First-principles data

Cd4Mg3Se2Te5 (space group R3m) | GGA-PBEsol (remark: without LO-TO splitting) | highest optical phonon frequency at Γ: 298 cm-1
Ni2GaSb (space group P-6m2) | PET-OMat-S (machine-learned potential) (remark: without LO-TO splitting) | highest optical phonon frequency at Γ: 273 cm-1